{"compound": "SiHF* ⟶ SiH* + F* on the Si-terminated ZrSi₂(021) surface (c < a < b)", "method": "r²SCAN+rVV10//rev-vdW-DF2", "remark": "not checked against measurements", "ΔE of reaction with adsorbates at infinite separation [eV]": -0.45}
{"compound": "interstitial O in a stack of amorphous HfO2 and amorphous SiO2 between TiN(001) electrodes with 1.7 more O per nm²", "system": "9.4 Å from the electrode's outer plane at interface 1 (with the amorphous HfO2) and 2.8 Å from the boundary between the oxides, in the amorphous HfO2, 8.6×10¹³ per cm²", "method": "r2SCAN", "remark": "one site in one model; includes another atom's leaving its site; includes a wider rearrangement of the stack; only one void was searched; not checked against measurements", "defect formation energy at the electrode Fermi level, referenced to O₂ molecules [eV]": -6.20}
{"compound": "amorphous oxide of In and Zn in the atomic ratio 5:1", "system": "O atom (neighbours Zn at 1.85 Å (which has 3 O), Zn at 1.98 Å (4 O), In at 2.08 Å (4 O); 2.38 Å from the defect) with the most spin in its sphere at interstitial H (charge 0; as H on metal; nearest metals Zn at 1.8 Å, In at 2.2 Å, In at 2.8 Å, In at 3.0 Å and Zn at 3.1 Å)", "method": "LAK on r²SCAN geometries", "remark": "a learned potential made the glass; the structure isn't a minimum in HSE06; this form is never the stable one in HSE06", "one-third of the trace of the ¹⁷O hyperfine tensor [MHz]": -41.0, "smallest-magnitude ¹⁷O A-tensor principal component [MHz]": 7.0, "¹⁷O hyperfine principal value (intermediate in magnitude) [MHz]": 8.0, "principal value of A(¹⁷O) with the largest magnitude [MHz]": -136}
{"compound": "isolated W adatom on Ta(110) with 25% Sb in the top layer", "method": "r²SCAN+rVV10", "remark": "the adatom is metastable, as it's lower once it enters or rearranges the surface; the adatom is partly embedded, or the surface buckles under it; the added element's arrangement is assumed", "nearest-neighbour distance to Ta at the preferred adsorption site [Å]": 2.46, "perpendicular height over the clean surface's highest atom, in the most favorable site [Å]": 1.14, "Bader charge at the most stable site [e]": -0.52, "magnitude of the adatom's Hirshfeld magnetic moment (spin only) at the lowest-energy site [μB]": 0.00}
{"compound": "zinc-blende GaP", "space_group": "F-43m", "system": "interstitial Mn", "method": "DD-RSH-CAM", "remark": "a lower state may be missing; this method missed its lab check on levels", "FWHM at room temperature of the luminescence from hole capture by a centre of charge +1 [eV]": 0.24}
{"compound": "amorphous In-Ga-Zn oxide (In:Ga:Zn = 1:3:6)", "system": "interstitial H (charge 0; as H on metal; nearest metals Zn at 1.7 Å, Zn at 1.7 Å, Ga at 2.5 Å, Zn at 2.9 Å and In at 3.4 Å)", "method": "HSE06", "remark": "not checked against measurements; a learned potential made the glass; the structure isn't a minimum in HSE06", "ΔE vs. mean of neighbouring charge states (positive if this form is never stable, hydride at -1 only) [eV]": 2.23}
{"compound": "gaseous InCl2(hfac)⁺", "system": "doublet, cation of: dichloro(hexafluoroacetylacetonato)indium", "method": "ωB97X-D3(BJ)", "In partial atomic charge (Hirshfeld) [e]": 0.74, "Hirshfeld partial charge on each chlorine atom [e]": -0.13, "total Hirshfeld charge on the hfac ligand [e]": 0.53, "Hirshfeld atomic spin population of indium": 0.01, "Hirshfeld spin population on each Cl atom": 0.00, "hfac ligand Hirshfeld spin population": 0.99}
{"compound": "Ge dangling bond backed by Ge_2O, with added SH, in the interface region of HfO₂ on a Ge(001) substrate", "system": "0.3 Å deep in Ge, interface 2, bottom Ge(001)/HfO₂ interface", "method": "HISS", "remark": "one site in one model; the site was built around H, so may be tight; a lower structure may be missing; not checked against measurements", "EB vs. free SH radical, positive if bound, constant charge +1 [eV]": 1.28}
{"compound": "solid Fe(C13H21)(P5) (C13H21 has SMILES CC(C)(C)c1cc[c-](C(C)(C)C)c1)", "system": "molecular crystal, space group Pca21, 4 formula units per primitive cell, an ordered model of a disordered crystal", "method": "PBE0-D4//rev-vdW-DF2", "remark": "the same calculation in rev-vdW-DF2 missed its lab check on differences between like compounds", "vibrationless sublimation energy Δ_subE at 0 K [kJ/mol]": 113.1, "latent heat of sublimation at 298 K, estimated by subtracting 2RT from the static energy [kJ/mol]": 108.2, "D4 dispersion correction to the static sublimation energy [kJ/mol]": 129.8}
{"compound": "amorphous oxide of In and Ga in the atomic ratio 1:5", "system": "O atom (bonded to 3 Ga; 3.51 Å from the defect) at interstitial H (charge -1; as a hydroxyl; nearest metals Ga at 2.3 Å, Ga at 2.8 Å, Ga at 2.8 Å, Ga at 2.8 Å and Ga at 3.2 Å)", "method": "HSE06 on r²SCAN geometries", "remark": "such values missed their lab check; a learned potential made the glass; the structure isn't a minimum in HSE06; metals trap two of the electrons, and in HSE06 such forms are almost never as stable as charge +1", "oxygen-17 quadrupolar coupling C_Q [MHz]": 4.55}
{"compound": "the aqueous cleavage of the Zn-Se bond of Zn(OH)(H2O)2-SeH (a cluster model of ZnSe) by OH⁻", "system": "3 further explicit waters, etchant at 1 mol/L, hydrolysis", "method": "B3LYP-D4/C-PCM", "remark": "this method missed its lab check; the metal has fewer neighbors than in many solids, so may react far more easily than its film; the metal may hold too few waters; ωB97M-V's barriers on metals are below measured ones", "increase in Gibbs energy at 25 °C across the pair of points setting the barrier in ωB97M-V [kJ/mol]": 48.8}
{"compound": "w-aluminium nitride", "system": "Pd_Al, q = -3", "method": "r2SCAN", "remark": "such values missed their lab check", "initial-state N 1s BE shift vs. pristine bulk (one atom at 2.2 Å from the defect center, lower-valued of 2 distinct environments there) [eV]": -2.38, "initial-state N 1s core-level binding energy shift relative to the pristine crystal for an atom 2.2 Å from the defect center (higher value of 2 inequivalent site types at that distance) [eV]": -1.92, "initial-state N 1s core-level binding-energy shift relative to the perfect crystal, averaged over 2 atoms 2.4 Å from the defect center [eV]": -2.51, "initial-state N 1s core-level binding energy shift relative to the pristine crystal for an atom 3.3 Å from the defect center [eV]": -1.30}
{"compound": "Si0.5Ge0.5(100)-(2×1), with one Cl on each dimer atom", "system": "etch step Cl2(g) → 2 Cl (together on the site's own Si), with the surface's Ge-Si (the named bond) and Si-Cl parted, and Ge-Cl formed (the first reaction of Cl2 near the Si-Ge back bond of (*Ge)(*Si)SiCl2; once the site has reacted with 1 Cl2), 1.22 nm² cell", "method": "RPBE//r²SCAN+rVV10", "remark": "r2SCAN+rVV10 missed its lab check on barriers; a higher saddle may lie on the way; another bond may react more easily; includes the strain of a crowded layer; one random arrangement of the alloy", "reaction barrier with respect to the adsorbed reactant [eV]": 1.24, "ETS − E_separated reactants [eV]": 1.38, "backward reaction barrier [eV]": 2.02, "overall barrier (largest rise from any state to a later one) [eV]": 1.38}
{"compound": "freestanding ZrO₂ membrane with (001) faces and 6 cation layers, derived from the antipolar orthorhombic Pbca polymorph", "system": "both surfaces with 2 × (2 F in place of one O) per 53 Å² cell each, indexed to a 10.1 Å × 5.3 Å × 5.1 Å cell", "method": "r²SCAN on r²SCAN+rVV10 geometries", "remark": "not checked against measurements; the bare film is only metastable", "ΔE per O → 2 F exchange vs. the bare slab (HF in, H₂O out, negative if favorable) [eV]": -3.072}
{"compound": "niobium in place of an tungsten atom in amorphous Ru₄₆W₂₈N₂₆", "system": "average over sites", "method": "RPBE on r²SCAN geometries", "remark": "not checked against measurements; a learned potential made the glass; only 2 sites gave a value; sites were chosen for an easy hop of the host's atom", "binding energy to a neighboring W vacancy (positive = attractive) [eV]": -0.16, "migration energy for exchange with a neighbouring W vacancy [eV]": 0.95, "Q − Q_self for the vacancy hop, with W as the self-diffusing atom (barrier difference less binding) [eV]": -0.20}
{"compound": "amorphous In-Ga-Zn-O (In:Ga:Zn = 2:1:3)", "system": "O atom (of those within 4 Å) whose 1s level changes most at an O vacancy (charge +2)", "method": "HSE06 on r²SCAN geometries", "remark": "such values missed their lab check; a learned potential made the glass; some sites include a lasting rearrangement of the glass", "mean absolute nuclear quadrupole coupling constant C_Q of oxygen-17 across 30 sites [MHz]": 2.94, "lower end of the range of ¹⁷O C_Q magnitudes across 30 sites [MHz]": 1.06, "max abs(C_Q) of ¹⁷O over 30 sites [MHz]": 6.43, "1σ scatter of absolute ¹⁷O C_Q values over 30 sites [MHz]": 1.42, "¹⁷O NMR quadrupolar coupling magnitude abs(C_Q), averaged over the 3 sites with 3 O–In and 1 O–Zn bonds each [MHz]": 2.10, "mean absolute value of C_Q(O-17) over the 5 sites bonded to 1 In, 1 Ga plus 2 Zn [MHz]": 2.81}